[rVV10] Pd2Se3 [Cmcm, #63], isolated sheet, 2 layers: electron affinity = 4.72 eV